1. O4SbTa [I41/amd, tetragonal]: DD-r²SCANH with spin-orbit coupling DD-r²SCANH Eg(min. direct) − Eg(fundamental) 0.59 eV